Calculated properties

1. hexagonal La2O3 (P-3m1), Al on La's site next to interstitial H, charge -1: r²SCAN average Bader charge of 2 La atoms 4.5 Å from the defect center 2.08 e, Bader atomic charge at a single La site (distance to defect centre: 4.7 Å) 2.08 e, Bader atomic charge at a single O site (distance to defect centre: 4.9 Å) -1.36 e, Bader atomic charge at a single O site (distance to defect centre: 5.4 Å) -1.44 e, Bader atomic charge at a single O site (distance to defect centre: 5.5 Å) -1.41 e, Bader atomic charge at a single La site (distance to defect centre: 6.3 Å) 2.08 e